[DFT-r2SCAN] Zr3TiPd12 (P-3m1, No. 164): formation energy = -0.80 eV per atom